Computed values

cubic diamond (carbon), hafnium at a substitutional site, charge -1, spin 1/2, about D2d symmetry, nucleus: C with 4 C at 1.49 to 1.57 Å, 2.6 Å from the atom with the most spin, mean of 8 alike by DD-PBE0 on HSE06 geometries → A_iso(¹³C) 61.1 MHz, axial component b of the carbon-13 hyperfine tensor (A∥ = a + 2b) 0.84 MHz, atomic spin population (Voronoi partitioning) 0.017 electrons
3C-silicon carbide, substitutional platinum impurity at the silicon site, 3C polytype, charge 0, spin 1, about Cs symmetry, nucleus: C with 3 Si at 1.84 to 1.88 Å and 1 Pt at 2.04 Å, 2.04 Å from the atom with the most spin, mean of 2 alike by r²SCAN on HSE06 geometries (remark: the ground state is unsure; in a test radical the isotropic part was over 25% off the all-electron value) → A_iso(¹³C) 13.9 MHz, axial component b of the carbon-13 hyperfine tensor (A∥ = a + 2b) 7.75 MHz